r2SCAN+rVV10 predicts that rhombohedral Hf3TiSe8 in R-3m has a ΔE_hull of 21 meV/atom, a cohesive energy of 5.35 eV/atom, a mass density of 6.69 g cm⁻³ and a formation enthalpy with spin-orbit coupling of -1.463 eV/atom.